Calculated properties

r2SCAN-D4//ωB97X-D3(BJ) gives the electron-induced cleavage of a free RuI(CO) molecule into neutral RuI, the CO⁺ fragment ion and 2 outgoing electrons (remark: not checked against measurements; a ground state's spin is unsure) a thermochemical reaction threshold ΔE(0 K) of 16.08 eV.